Computed values

Calculations on Zr2HfNbSe8 (C2/m) (-1% biaxial strain in the (100) plane) with HSE yield a computed bandgap energy of 0.00 eV. With HSE, we obtain for BaAg2SnO4 (I222) a Debye temperature from elastic constants of 219.0 K. Calculations on AlInN4Sc2 (P4mm, #99) with GW (G₀W₀@r²SCAN) yield a computed bandgap energy of 1.51 eV. With HSE, we obtain for ScZr2N (Cmmm) an E_f of -0.96 eV/atom.